## Ir₃Co [P-6m2], substitutional iron on the iridium site (FeIr) (next to 12 Ir), 1-in-27 replacement
r2SCAN meta-GGA results
mean density of states in a window of roughly ±0.4 eV centred on E_F: 0.953 states/eV per atom
DOS spin polarization near E_F: 2.86 %
total magnetization of the cell: 25.14 μB
maximum local spin moment: 3.234 μB

## ordered Sn₀.₃₇₅Si₀.₆₂₅ [P3m1], neutral missing silicon atom (VSi) (site 4 of 5), calculated in a cell of 32 atoms
r2SCAN meta-GGA results
remark: doubtful
mean density of states in a window of roughly ±0.4 eV centred on E_F: 0.229 states/eV per atom

## CeCr₄Mn₃O₁₂ [Im-3], neutral missing manganese atom (VMn), calculated in a cell of 40 atoms
HSE06 hybrid DFT results
remark: not the ground state
mean density of states in a window of roughly ±0.4 eV centred on E_F: 0.072 states/eV per atom
DOS spin polarization near E_F: 99.64 %
total magnetization of the cell: 43 μB
maximum local spin moment: 3.430 μB

## Ca₂Ni₃CuGa₄ [P-4m2], neutral missing nickel atom (VNi) (5-fold site), calculated in a cell of 30 atoms
DFT-LDA results
mean density of states in a window of roughly ±0.4 eV centred on E_F: 0.564 states/eV per atom

## UNi₄Al [F-43m], neutral nickel antisite on the aluminum site (NiAl), calculated in a cell of 24 atoms
AM05 results
mean density of states in a window of roughly ±0.4 eV centred on E_F: 1.372 states/eV per atom

## CaY₂Cu₆ [P6/mmm]
r2SCAN meta-GGA results
mean density of states in a window of roughly ±0.4 eV centred on E_F: 0.554 states/eV per atom

## Sr2MnNi3Ge4 [C222]
optPBE-vdW results
mean density of states in a window of roughly ±0.4 eV centred on E_F: 0.631 states/eV per atom
DOS spin polarization near E_F: 0.70 %
maximum local spin moment: 3.001 μB

## Rh₃In [I4/mmm]
DFT-LDA results
mean density of states in a window of roughly ±0.4 eV centred on E_F: 1.062 states/eV per atom

## ScZnSn [Pnma], neutral Sn vacancy, 24-atom cell
DFT (PBEsol) results
mean density of states in a window of roughly ±0.4 eV centred on E_F: 0.570 states/eV per atom

## YPdAu₄ [R3m], substitutional indium on the gold site (InAu) (6-fold site), 1-in-16 replacement
HSE06 hybrid DFT results
mean density of states in a window of roughly ±0.4 eV centred on E_F: 0.369 states/eV per atom

## Sr₂AgGeSi₂ [Fmmm]
HISS results
mean density of states in a window of roughly ±0.4 eV centred on E_F: 0.127 states/eV per atom

## ZrIrCoZn [F-43m], substitutional platinum on the iridium site (PtIr), 1-in-8 replacement
mBEEF results
remark: doubtful: the cells may be in different spin or electronic states, so their differences needn't come from the stated change
mean density of states in a window of roughly ±0.4 eV centred on E_F: 0.552 states/eV per atom
total magnetization of the cell: 3.675 μB

## Ti₅S₄ [I4/m], substitutional selenium on the sulfur site (SeS), 1-in-12 replacement
HSE06 hybrid DFT results
mean density of states in a window of roughly ±0.4 eV centred on E_F: 0.529 states/eV per atom

## Nb₅C₂ [P-1], neutral missing niobium atom (VNb) (site 2 of 3), calculated in a cell of 28 atoms
DFT (PBEsol) results
mean density of states in a window of roughly ±0.4 eV centred on E_F: 0.674 states/eV per atom

## HfSnSe2Te2 [P-3m1], Bi substituting for Hf, 1 in 4
rVV10 results
mean density of states in a window of roughly ±0.4 eV centred on E_F: 0.320 states/eV per atom

## ordered Hf₂.₅Zr₀.₅PAs [Amm2]
r2SCAN meta-GGA results
mean density of states in a window of roughly ±0.4 eV centred on E_F: 0.485 states/eV per atom
mixing energy relative to Hf₃PAs and Zr₃PAs in the Cmcm structure: 6.681 meV per atom

## B2 NiAl [Pm-3m], substitutional platinum on the aluminum site (PtAl), 1-in-16 replacement
r2SCAN meta-GGA results
mean density of states in a window of roughly ±0.4 eV centred on E_F: 0.436 states/eV per atom

## La₃In₃Ga [P-1], neutral interstitial nitrogen atom (Nᵢ), calculated in a cell of 28 atoms
HSE06 hybrid DFT results
mean density of states in a window of roughly ±0.4 eV centred on E_F: 0.600 states/eV per atom

## ordered In₀.₅Al₁.₅NP [P3m1]
DFT-LDA results
mean density of states in a window of roughly ±0.4 eV centred on E_F: 0.107 states/eV per atom

## Pt3Se4 [R-3m], neutral C interstitial, 28-atom cell
GFN1-xTB (tight binding) results
mean density of states in a window of roughly ±0.4 eV centred on E_F: 0.415 states/eV per atom

## TaW₂N₃ [P3m1]
OFR2 results
mean density of states in a window of roughly ±0.4 eV centred on E_F: 0.620 states/eV per atom

## Co₂ZrSi₂ [I4/mmm], substitutional indium on the cobalt site (InCo), 10% In-doped
DFT (PBEsol) results
mean density of states in a window of roughly ±0.4 eV centred on E_F: 0.613 states/eV per atom

## SrPt₂Cd₄ [P4₂/mnm], substitutional nickel on the platinum site (NiPt), 1-in-8 replacement
r2SCAN meta-GGA results
mean density of states in a window of roughly ±0.4 eV centred on E_F: 0.366 states/eV per atom

## CuGa₄ [P3₁21]
optPBE-vdW results
mean density of states in a window of roughly ±0.4 eV centred on E_F: 0.345 states/eV per atom

## LaIrSiP [P4/nmm]
MS1 results
mean density of states in a window of roughly ±0.4 eV centred on E_F: 0.319 states/eV per atom

## L1₂-ordered Pt₃Ag, substitutional iridium on the silver site (IrAg), 1-in-8 replacement
HISS results
mean density of states in a window of roughly ±0.4 eV centred on E_F: 0.624 states/eV per atom

## Ti₃Co [Cmcm], substitutional palladium on the cobalt site (PdCo), 1-in-6 replacement
SCAN+rVV10 results
mean density of states in a window of roughly ±0.4 eV centred on E_F: 1.209 states/eV per atom

## A15 Nb₃Ge, substitutional tantalum on the germanium site (TaGe), 1-in-8 replacement
r²SCAN+SOC results
mean density of states in a window of roughly ±0.4 eV centred on E_F: 0.911 states/eV per atom

## 4H hexagonal Ag, substitutional calcium (CaAg) (site 2 of 2), 1-in-36 replacement
HSE06 hybrid DFT results
remark: doubtful
mean density of states in a window of roughly ±0.4 eV centred on E_F: 0.224 states/eV per atom

## L12 Mg₃In
HSE12s results
mean density of states in a window of roughly ±0.4 eV centred on E_F: 0.321 states/eV per atom

## Nb₂Sn₃ [Cmce]
HSE03 results
mean density of states in a window of roughly ±0.4 eV centred on E_F: 0.479 states/eV per atom

## Nb₃WRh₄Ni₈ [I4/mmm]
WC results
mean density of states in a window of roughly ±0.4 eV centred on E_F: 0.835 states/eV per atom